Simulation summary

Crystal, Symmetry, Case, Functional, Electron work function [eV]
Y5P4Sb, #166, "(11-20) facet, 6.0 Å thick film", DFT-PBEsol, 3.87
Ni2AuIn4, -, "(10-11)-oriented slab, roughly 7 angstroms thick, using the ordered phase's crystallographic axes, outermost indium atoms replaced by tin", WC, 4.12
MnNi2, #141, "(001) facet, 21.5 Å thick film", DFT (LDA), 4.89
Sr2Ti2AsSbOF2, #107, "(100) facet, 6.1 Å thick film", DFT-r2SCAN, 2.96